First-principles data

Cu2MnGaSe4 (I-42m), neutral Ga-on-Cu antisite, 32-atom cell, from the pure elements | r2SCAN meta-GGA | defect formation enthalpy ΔHf: -1.16 eV
TaMo3 (P4/nmm, No. 129), tungsten on the tantalum site, 1 in every 8 substituted | r²SCAN+SOC | energy of substitution: 0.60 eV
Sr2MgRhO6 (R-3), Cl substituting for O, 1 in 18 | r2SCAN meta-GGA (remark: not the ground state) | a: 5.631 Å | c: 13.79 Å | avg. dopant–NN distance (2 neighbors): 2.402 Å | change in average atomic volume: 4.050 %
AlIn3SbTe3 (Immm, No. 71) | r2SCAN meta-GGA | calculated VBM–CBM gap: 0.00 eV
ordered In0.25Al0.75P (010) (Cm, No. 8), 7.9 Å slab | HSE06 hybrid DFT | ionization energy: 6.18 eV
ordered In0.2Al0.8P (Cm, No. 8), selenium on the phosphorus site (site 2 of 5), doped with 20% selenium | HSE06 hybrid DFT | calculated widest DOS gap near the Fermi level EF: 2.051 eV | calculated gap between the highest occupied and lowest unoccupied levels: 0.000 eV
K2MgGeS4 (C2) | DFT (PBEsol) (remark: doubtful) | electron band mass: 1.31 m₀
L12 Ni3Ge (Pm-3m), Au substituting for Ni, 8.33% Au | HISS | DOS near EF (about ±0.4 eV): 0.209 states/eV per atom